Calculations on Ti2GaAl (P4/mmm) (+0.75% biaxial strain in the (001) plane) with MACE-MPA-0 (machine-learned potential) (remark: without LO-TO splitting) yield a highest Γ-point phonon frequency of 286 1/cm.
With r2SCAN, we obtain for Hf4ZrNbN6 (P3m1) (-3% biaxial strain in the (0001) plane) a density of electronic states g(E) within roughly 0.4 eV on either side of the Fermi level of 0.291 states/eV per atom, a strain energy of 33.81 meV atom⁻¹ and an average of the two in-plane principal stresses (tension taken as positive) of -16.33 GPa.
With PET-MAD-S 1.6 (machine-learned potential), we obtain for Sn3As4 (P6_3/m, no. 176) a compression modulus of 36 GPa.
Calculations on Sn2AuIn (Fm-3m) with PBEsol (remark: doubtful: it includes the strain energy of another functional's geometry) yield an enthalpy of formation of 0.04 eV atom⁻¹.
With PBEsol, we obtain for a nanosheet of Cr3CoS4Br4 (uniaxial strain of +1.2% parallel to the shortest primitive vector) an in-plane transverse strain of -0.133 %.
Calculations on SnGe5Si2 (R3m, no. 160) (-0.75% biaxial strain parallel to (0001)) with GFN1-xTB (tight binding) yield an atomic volume of 24.4 Å³ per atom.
With B3PW91, we obtain for cubic aluminum nitride (F-43m, no. 216) (uniaxially strained by +0.75% along [111]) a calculated E_gap of 4.93 eV. Experimentally, unstrained AlN (zincblende, F-43m) has a band gap of 5.34 eV.
With r2SCAN, we obtain for ScGa2Al3N6 (Cm) a calculated direct band gap of 3.626 eV.
With LDA, we obtain for Pb3ZrTi2O9 (P4mm, no. 99) (uniaxially strained by +2.4% along [001]) a calculated E_gap of 1.78 eV.
With HSE06@PBE, we obtain for HfSiO4 (P-6m2) (-1.5% biaxial strain in the (0001) plane) a calculated direct band gap of 6.308 eV.
Calculations on ZrPd4Te5Se5 (P3m1, no. 156) with LAK (remark: doubtful: it includes the strain energy of another functional's geometry) yield an enthalpy of formation of -0.30 eV atom⁻¹.
Calculations on Ge4SSeTe2 (Pm, no. 6) (Pm-ordered, unlike-pair fraction 17%) with r2SCAN (remark: doubtful: it includes the strain energy of another functional's geometry) yield a ΔE relative to the Pm ordered structure (33% unlike pairs) of 1.629 meV atom⁻¹.
Calculations on SrI2 (Fm-3m) (+3% biaxial strain in the (001) plane) with PBE (remark: doubtful) yield a CBM effective mass of 0.55 m0.
Calculations on Mg7ZnSe8 (Cmmm, no. 65) with r2SCAN yield an atomic volume of 20.3 Å³ per atom.
Calculations on PbGeC2 (P-4m2, no. 115) (uniaxially strained by -1% along [110]) with PBEsol yield a calculated direct band gap of 0.421 eV.
Calculations on Li6CdCl8 (Fm-3m, no. 225) with PBE (remark: doubtful) yield a harmonic mean of the directional hole effective masses of 1.549 m0.